First-principles data

r2SCAN+rVV10 predicts that Ag1 La1 Se1 Te1 [P21/c, No. 14] has a number of 4d electrons per silver atom in filled states of 9.8, a centroid of the occupied Ag 4d PDOS (E_VBM = 0) of -4.38 eV, a number of 5d electrons per lanthanum atom in filled states of 1.8, a number of 4f electrons per lanthanum atom in filled states of 0.2, a centroid of the occupied La 4f PDOS (E_VBM = 0) of -1.66 eV and a number of 5s electrons per tellurium atom in filled states of 1.7.
r2SCAN predicts that Y4CoIn [C2/c] has a number of 5p electrons per indium atom in filled states of 2.6 and a mean energy of the filled indium 5p states measured from the Fermi level of -1.61 eV.
r2SCAN+U gives F4 In1 Mn1 [P-1, No. 2] a number of 2p electrons per fluorine atom in filled states of 5.6 and a centroid of the occupied F 2p PDOS (E_VBM = 0) of -4.73 eV.
r2SCAN gives As2 Pd7 Sn1 Te2 [I4/mmm, No. 139] a number of 5p electrons per tellurium atom in filled states of 4.1 and a mean energy of the filled tellurium 5p states measured from the Fermi level of -3.42 eV.